DFT results

According to DFT-HSE06, the (010) surface of La3Pt2Ge4 (space group C2/m) (4.3 Å film) has a calculated band gap of 0.00 eV.

According to r2SCAN+rVV10, Cl$_{O}$ in Ba$_3$NiN$_2$O (space group P4/mmm) (substituted fraction x = 1/4) (remark: doubtful: the moment doesn't fit the electron count, so bands are partly filled on this k-mesh) has a net spin moment of the cell of 7.437 μB and a largest spin moment on one atom of 1.013 μB.

According to r2SCAN+D3(BJ), V$_{Bi}^{0}$ (next to 2 S and 4 Te) in a sheet of Bi$_2$Sb$_2$STe$_5$ (20-atom host supercell, chemical potentials taken from the elemental phases) (remark: doubtful: it includes the strain energy of another functional's geometry) has a defect formation energy of 1.86 eV.

According to r2SCAN+rVV10, S$_{Te}$ in half-Heusler TiFeTe (substituted fraction x = 1/16) has a calculated widest gap near the Fermi level of 1.258 eV and a calculated gap between filled and empty levels of 1.258 eV.